Crystal  Symmetry  System  Method  Remark  Ratio to the clean film's ballistic conductance (along the same crystal direction)
molybdenum phosphide  P-6m2  free-standing 1.13 nm thick (11-20) film, 7 atomic layers, with 5.6 O atoms/nm² adsorbed in an ordered layer on the top face, 300 K, current along [0001]  PBEsol on rescaled r2SCAN geometries  not checked against measurements; functionals differ widely on its moments; for the clean film: very sensitive to the Fermi level  0.976
NbP  I41md  free-standing 1.09 nm thick (112) film, 10 atomic layers, unlike faces with the top one Nb-terminated, with 3.4 O atoms/nm² adsorbed in an ordered layer on the top face, 300 K, current along [1-10]  PBEsol on rescaled r2SCAN geometries  not checked against measurements; for the clean film: functionals differ widely on its moments  0.556